DFT results

beta-silicon nitride (No. 176), Ti$_{Si}$–H$_{i}$ pair, global-minimum configuration found for each charge state by hybrid DFT (HSE06) (remark: not checked against measurements) -> transition level above valence band (+1/0) 2.76 eV, pressure coefficient of the transition level's height above the valence band (+1/0) 10 meV/GPa, pressure coefficient of the transition level's depth below the conduction band (+1/0) 4 meV/GPa
4H-silicon carbide, N$_{C}$–V$_{C}$ pair, one C(h) and one C(k) site, total magnetic moment 0 μB in charge state +3 and 1 μB in charge state +2, metastable configuration for charge +2 by hybrid DFT (HSE06) (remark: the pair isn't bound at some charges) -> transition level above valence band (+3/+2) 1.17 eV, transition level below conduction band (+3/+2) 1.97 eV
additional cobalt atom in the amorphous La$_{2}$O$_{3}$ matrix, lowest-energy site per supercell, averaged over supercells by PBEsol on r2SCAN geometries (remark: not checked against measurements; a learned potential made the glass; an electronic state is unsure; charge or spin leaves the guest in some cells; this method may prefer other sites) -> transition level above valence band (+1/0) 2.47 eV
theta-aluminum oxide, Hf$_{Al}$–Hf$_{Al}$ pair, global-minimum configuration found for each charge state by DD-r2SCAN (remark: the pair may not be bound; its two charges lie on unlike sites or axes; not checked against measurements) -> transition level above valence band (+2/+1) 5.93 eV, pressure coefficient of the transition level's height above the valence band (+2/+1) 3 meV/GPa, pressure coefficient of the transition level's depth below the conduction band (+2/+1) 42 meV/GPa
wurtzite gallium nitride (No. 186), Sn$_{Ga}$–H$_{i}$ pair, net spin moment: 1 μB for charge +1, 0 μB for charge 0, metastable defect configuration for charge 0 by HISS (remark: one charge is never the lowest (negative U); this method missed its lab check) -> transition level above valence band (+1/0) 2.54 eV, transition level below conduction band (+1/0) 1.52 eV
HfZrO$_{4}$ (HZO) (No. 7), Ta$_{Hf}$ defect, M$_{tot}$ = 1 μ_B at q = -2, M$_{tot}$ = 0 μ_B at q = -3 by DD-r2SCAN (remark: one charge is never the lowest (negative U)) -> transition level above valence band (-2/-3) 5.54 eV, transition level below conduction band (-2/-3) 0.79 eV
diamond-cubic germanium (No. 227), As$_{Ge}$–V$_{Ge}$ pair, global-minimum configuration found for each charge state by DD-r2SCAN (remark: the spin is unsure) -> transition level above valence band (-1/-2) 0.41 eV, pressure coefficient of the transition level's height above the valence band (-1/-2) -1 meV/GPa, pressure coefficient of the transition level's depth below the conduction band (-1/-2) 50 meV/GPa
InGaZnO4 (P2/m), W on In's site next to a vacancy of Ga, with its cations ordered, on the In site with 6 O neighbours at a mean 2.19 Å, net spin 0 μB at charge 0 and 1 μB at charge -1, in a metastable form at charge 0 by HISS (remark: the same atoms are lower as another defect; this method missed its lab check) -> transition level above valence band (0/-1) 3.21 eV, transition level below conduction band (0/-1) 0.83 eV